CaCrF6 (R-3)
functional: r2SCANh
remark: doubtful
calculated widest DOS gap near the Fermi level E_F: 2.236 eV